HSE06 on r²SCAN geometries run on boron monoarsenide (BAs) [F4̄3m, No. 216], glide on (111) with slip vector 1/2[11̄0], shuffle set, free-electron concentration of 2×10²⁰ cm⁻³ (remark: not checked against measurements) finished: unstable stacking energy, atoms relaxed only perpendicular to the fault plane = 3226 mJ/m²
rev-vdW-DF2 run on the reaction Al(CH2CHCH2)(CH3)2* → Al(CH3)2* + CH2CHCH2* on Al/Ni-terminated NiAl(110) (remark: this method puts whole depositions too far uphill) finished: reaction energy for separately adsorbed reactants and products = -0.15 eV
HSE06 ΔSCF on r²SCAN geometries run on aluminium nitride (AlN), carbon substituting for nitrogen paired with a vacant aluminum site, charge -2, atom: Al with 3 N at 1.88 to 1.95 Å and 1 C at 1.92 Å, 1.9 Å from the defect (remark: such values missed their lab check, which had only other elements) finished: Al 2p core-level shift (CLS) referenced to the ideal bulk crystal = -1.17 eV
r²SCAN+rVV10 run on WCl₆/Si(100)-p(2×2), clean surface with buckled dimers, coverage 0.85 per nm², reacted: split into WCl3 (on Si) and 3 × Cl (on Si), 3 W-Cl bonds opened (remark: this method missed its lab check; other products may be lower) finished: reactive chemisorption energy, gas-phase reference (negative = exothermic) = -5.58 eV
r²SCAN run on amorphous oxide of In and Zn in the atomic ratio 1:3, O atom (bonded to 4 Zn; 3.68 Å from the defect) at interstitial H (charge -1; as H on metal; nearest metals Zn at 1.7 Å, Zn at 1.8 Å, In at 2.7 Å, Zn at 2.7 Å and Zn at 2.9 Å) (remark: such values missed their lab check; a learned potential made the glass; usually not the lowest form at this charge) finished: oxygen-17 quadrupolar coupling C_Q = 3.24 MHz, asymmetry parameter η of the electric field gradient tensor = 0.64
RPBE-D3//r²SCAN+rVV10 run on InMe3 adsorbed on Ge(100)-(2×1), with one Cl on each dimer atom, coverage 0.78 per nm², reacted: split into InC2H6Cl (with Cl from the surface, unbound) and CH3 (on Ge), 1 In-C bond opened (remark: not checked against measurements; other products may be lower) finished: reactive chemisorption energy, gas-phase reference (negative = exothermic) = -1.41 eV
rev-vdW-DF2 run on reaction Rh(CH2CHCHCH2)(Cp)* → Rh(cyclo[CCHCHCHCH])(CH2CHCHCH2)* + H* on Rh(211) (remark: this method puts whole depositions too far uphill) finished: reaction energy for separately adsorbed reactants and products = -0.98 eV
PBEsol + Boltzmann transport with a constant relaxation time run on MoPt2-type WPt₂, relaxed using the r2SCAN functional, a the shortest axis and c the longest (remark: the same calculation in r2SCAN missed its lab check on Hall coefficients for a constant mean free path; so anisotropic that a polycrystal's value can lie far from the mean) finished: ordinary low-field Hall coefficient R_H for B ∥ a at 295 K (negative for electrons) = 4.88 ×10⁻¹⁰ m³/C, 295 K ordinary Hall coeff. (low field, B along b, − for electrons, + for holes) = 0.965 ×10⁻¹⁰ m³/C, 295 K low-field ordinary Hall coefficient (B along c, electrons negative, holes positive) = 1.82 ×10⁻¹⁰ m³/C, direction-averaged ordinary low-field Hall coefficient R_H at 295 K (negative for electrons) = 2.56 ×10⁻¹⁰ m³/C
r²SCAN+rVV10 run on TiN(111), with a full layer of O in the places of the next N, and H on one O in three, C atom (in C4H8O; bonded to H, C and O, and to O of the surface) of reacted butanal (turned into C4H9O2 (with OH from the slab, on Ti)), coverage 1.08 per nm² (remark: an idealized termination; other products may be lower) finished: d(C–H) = 1.09 Å, bonded C–C distance = 1.51 Å, d(C–O) = 1.51 Å, carbon–oxygen bond distance to the surface = 1.37 Å, height along the surface normal, measured from the adsorbate-free slab's topmost heavy atom = 1.5 Å
ωB97M(2)//PBE0-D3(BJ) run on gas-phase reaction Hf(OiPr)4 → HfH(OiPr)3 + Me2CO (remark: not checked against measurements) finished: ΔH(298 K) of reaction = 210.2 kJ/mol
CCSD(T)//ωB97X-D3(BJ) run on gas-phase dissociative ionization e⁻ + SiCl2(NMe2) → SiCl2⁺ + NMe2 + 2 e⁻ (remark: not checked against measurements) finished: 0 K thermochemical threshold energy = 11.91 eV
HSE06 on r²SCAN geometries run on SiGe (space group F-43m) doped with 8.7×10²⁰ cm⁻³ Ga occupying 3.7% of the Ge sublattice, neutral dopants arranged periodically in an ordered alloy, fixed undoped r2SCAN cell, without spin-orbit interaction (remark: not checked against measurements) finished: VBM shift upon doping, with host-core alignment = 0.162 eV, spectral weight retained by the valence band edge = 95 %, projection of the VBM state onto Ga = 4.8 %, doping-induced conduction band edge shift (aligned at the host cores) = 0.064 eV, spectral weight P_Km(k) of the conduction band edge state = 99 %, proportion of the CBM wavefunction residing on Ga = 1.3 %
r²SCAN run on amorphous In-Ga-Zn oxide (In:Ga:Zn = 10:1:1), O atom (bonded to 2 In and 1 Ga; 2.66 Å from the defect) at an O vacancy holding two H (charge 0; as two H on metals; the missing O was bonded to 2 In, 1 Ga and 1 Zn; nearest metals Ga at 2.2 Å, Zn at 2.2 Å, In at 2.2 Å, In at 2.3 Å and In at 3.6 Å) (remark: such values missed their lab check; a learned potential made the glass) finished: oxygen-17 quadrupolar coupling C_Q = 5.38 MHz, asymmetry parameter η of the electric field gradient tensor = 0.30
binary-encounter-Bethe (BEB) theory on Hartree-Fock orbitals with an ωB97M-V threshold run on gaseous LaCl2(SH), name: dichloro(sulfanyl)lanthanum (remark: not checked against measurements; Hartree-Fock's electronic state may differ from DFT's) finished: total electron-impact ionization cross section at 10 eV = 0.0363 Å², total electron-impact ionization cross section at 12 eV = 0.624 Å², total electron-impact ionization cross section at 15 eV = 3.02 Å², total electron-impact ionization cross section at 20 eV = 6.92 Å², total electron-impact ionization cross section at 30 eV = 11.4 Å², total electron-impact ionization cross section at 50 eV = 14.8 Å²
RPBE run on columbium (Nb), substitutional tungsten impurity paired with a niobium vacancy, ground-state configuration along the migration path (remark: a rival form or path lies close; the same calculation in PBEsol missed its lab check) finished: minimum principal component of the elastic dipole tensor (positive = expansive) = -10.4 eV, intermediate principal elastic dipole component (sign convention: positive = expansive) = -10.4 eV, highest principal component of the elastic dipole tensor, P_max (positive for expansion of the host) = -10.3 eV
r²SCAN run on NiAs-type RhBi, at the r2SCAN equilibrium geometry (remark: the lattice has imaginary phonons at 295 K in one or more functionals) finished: average Fermi velocity = 7.90 ×10⁵ m/s
PBEsol ΔSCF on r²SCAN+rVV10 geometries run on Ru(0001)-(2×2) with 0.25 ML of O in hcp sites, Si atom (in Br2Si; bonded to 2 Br, and to O and Ru of the surface) of reacted SiBr4 (split into Br2Si (on O and Ru) and 2 × Br (on Ru)), surface concentration Γ = 0.99 nm⁻² (remark: its lab check passed, but had no case like this; other products may be lower) finished: Si 2p3/2 core-electron binding energy (CEBE) from E_F on a scale anchored to one measured line = 100.48 eV
r²SCAN run on amorphous mixed oxide of indium, gallium and zinc in the atomic proportions 5:1:3, O atom (bonded to 1 In and 2 Zn; to 2 In and 2 Zn without the defect; 2.87 Å from the defect) at interstitial H (charge -1; as H on metal; nearest metals Zn at 1.7 Å, Ga at 1.7 Å, Zn at 2.8 Å, Zn at 2.9 Å and Ga at 3.1 Å) (remark: such values missed their lab check; a learned potential made the glass; usually not the lowest form at this charge; includes a lasting rearrangement of the glass) finished: oxygen-17 quadrupolar coupling C_Q = 4.27 MHz, asymmetry parameter η of the electric field gradient tensor = 0.84
HSE06 on r²SCAN geometries run on amorphous InGaZnO4 of low density (5.24 g/cm³), In atom (neighbours O at 2.05, 2.09, 2.13, 2.16 and 2.27 Å; nearest metal Ga at 2.88 Å; 3.35 Å from the defect) at an O vacancy holding two H (charge +1; as two H on metals; the missing O was bonded to 2 Ga and 2 Zn; nearest metals Ga at 1.8 Å, Zn at 2.1 Å, Ga at 2.7 Å, Zn at 3.0 Å and Zn at 3.6 Å) (remark: a learned potential made the glass; the structure isn't a minimum in HSE06; this form is never the stable one in HSE06) finished: integrated s spin density within the atom's PAW sphere = -0.001 electrons, p contribution to the atom's net spin in its projector augmented-wave (PAW) sphere = -0.002 electrons, d-orbital spin population in the atom's PAW sphere = 0.000 electrons
ωB97X-D3(BJ) run on the transition state of the gas-phase silylation CrO2Cl2 + Si2H6 → CrO2(SiH3)Cl + SiH3Cl, singlet path finished: Cr-Cl distance (breaking bond) = 2.28 Å, MBO of the breaking Cr–Cl bond = 0.77, breaking Si-Si bond distance = 2.55 Å, Mayer bond order of the breaking Si-Si bond = 0.45, r_Cr–Si (forming bond) = 2.61 Å, Mayer bond order between the bond-forming Cr and Si atoms = 0.54
rev-vdW-DF2 on r²SCAN+rVV10 geometries run on a-SiC:H with 42 at.% H (modeled as Si₄₀C₄₄H₆₀), reaction Si-H + HCl → Si-Cl + H2 of one molecule with one Si-H bond, one representative bond, length 1.51 Å, reacting Si center with 1 H and 3 C neighbors, departing H with 1 Si (remark: barely checked against measurements; the glass is a bond-switching model; probably about 0.2 eV too low, to judge by coupled cluster on molecules) finished: reaction barrier measured from the free molecule and the empty glass = 1.53 eV, activation energy relative to the molecule's lowest-energy state next to the bond = 1.41 eV
transition-state theory on ωB97M-V//r²SCAN+rVV10 run on amorphous HfO₂ with 6.7 OH/nm², reaction CH3S* + H* → MeSH at a full inhibitor layer of methanethiol (bound by MeSH + OH* → CH3S* + H2O; 3.3 per nm²), slab cell with a surface area of 1.19 nm² (remark: r2SCAN+rVV10 missed its lab check on layers' densities and losses; an unconfirmed saddle; one patch of a glass that a learned potential made; with estimated vibrations) finished: lg(r_net / s⁻¹) per site, competing pathways excluded, T = 150 °C = -8.1, lg(r_net / s⁻¹) per site, competing pathways excluded, T = 250 °C = -3.3, lg(r_net / s⁻¹) per site, competing pathways excluded, T = 350 °C = -0.1, lg(r_net / s⁻¹) per site, competing pathways excluded, T = 450 °C = 2.3
HSE run on an O vacancy in a stack of monoclinic HfO2(001) between Ti3AlC(001) electrodes, 7.5 Å from the electrode's outer plane at interface 2, in the monoclinic HfO2, at a site bonded to 3 Hf, 7.5×10¹³ per cm² (remark: one site in one model; includes a false magnetism of the electrode; not checked against measurements) finished: formation energy with E_F at the electrode Fermi level, relative to O₂ molecules = 6.53 eV, scavenging energy for moving this site's O to an interstitial site inside the electrode (negative = favourable) = 2.54 eV, scavenging energy for moving this site's O into an existing C vacancy in the electrode (negative = favourable) = 1.27 eV, energy cost of taking O from this site to the nearer interface (negative = energy gain) = 1.23 eV
ωB97M-V//ωB97X-D3(BJ) run on the gas-phase dissociation ReCl3⁻ → ReCl2 + Cl⁻ (remark: not checked against measurements; a ground state's spin is unsure; the ion may have a lower form) finished: energy change on dissociation at 0 K = 2.25 eV
r²SCAN+rVV10 with spin–orbit coupling run on silicon ad-atom on a single freestanding sheet of 2H-phase WS₂ (remark: such values missed their lab check) finished: (+2/+1) charge transition level above the VBM = -0.24 eV, (+2/+1) charge transition level below the CBM = 1.96 eV, absolute (+2/+1) transition level (vacuum level = 0) = -5.97 eV, (+1/0) charge transition level above the VBM = 0.52 eV, (+1/0) charge transition level below the CBM = 1.19 eV, absolute (+1/0) transition level (vacuum level = 0) = -5.20 eV
r²SCAN run on fcc Ir(100) with an ordered adlayer of one O atom per primitive surface cell, primitive surface cell (remark: the layer's order was imposed) finished: avg. Ir-O bond length, deposit–substrate = 1.92 Å
r²SCAN+rVV10 run on hydroxyl-terminated anatase-phase TiO₂(001) carrying 4.7 singly coordinated OH groups per nm², after 0.8 OH groups per nm² were each replaced by one Cl, reaction OH(surface) + HCl(g) → Cl(surface) + H2O(g), A = 1.28 nm² per surface cell (remark: not checked against measurements; a rebuilt layer, which a real surface needn't reach) finished: mean differential reaction energy over the range from zero to this coverage = -0.08 eV
HISS run on Ge dangling bond backed by two O and one Ge near the GeO₂/Ge(001) interface (model 2), 1.1 Å into the amorphous GeO2 from interface 1, total charge 0, reaction: Ge• + HF → Ge-F + H (remark: one path at one site in one model; an end point may not be fully relaxed; the path dips below its start; not checked against measurements) finished: ΔE_rxn = 0.99 eV
ωB97M-V//ωB97X-D3(BJ) run on gas-phase EI fragmentation IrI(CO)₃ + e⁻ → [Ir(CO)₃]⁺ + I + 2e⁻ (remark: not checked against measurements) finished: 0 K thermochemical threshold energy = 10.50 eV
r²SCAN run on Y-doped polar orthorhombic HfO₂ (Pca2₁) with Y on 6.25% of cation sites and charge-compensating vacancies on 1.56% of O sites, (111) film, -1% biaxial strain, Hf₃₀Y₂O₆₃ SQS cell, single domain, axis 1 = long axis, axis 3 ∥ P (fluorite reference) (remark: not checked against measurements) finished: effective thin-film piezoelectric coefficient d33,f (substrate-clamped, along the surface normal) = -2.45 pm/V
r²SCAN run on amorphous In-Ga oxide (In:Ga = 1:1), In atom (neighbours O at 2.08, 2.18, 2.20, 2.31 and 2.34 Å; H at 1.81 Å; nearest metal Ga at 3.10 Å; 1.81 Å from the defect) at an O vacancy holding one H (charge +1; as H on metal; the missing O was bonded to 3 In; nearest metals In at 2.0 Å, In at 2.2 Å, In at 2.5 Å, Ga at 3.4 Å and In at 3.4 Å) (remark: such values missed their lab check, which had only other elements; a learned potential made the glass) finished: ¹¹⁵In NQCC (C_Q) = -206 MHz, asymmetry parameter η of the electric field gradient tensor = 0.54
rev-vdW-DF2//r²SCAN+rVV10 run on Cl-covered Ag(100) at a coverage of 0.8 Cl atoms/nm², starting from the clean surface, reaction Cl(g) → Cl(surface), A = 1.33 nm² per surface cell (remark: r2SCAN+rVV10 missed its lab check) finished: mean differential reaction energy over the range from zero to this coverage = -3.19 eV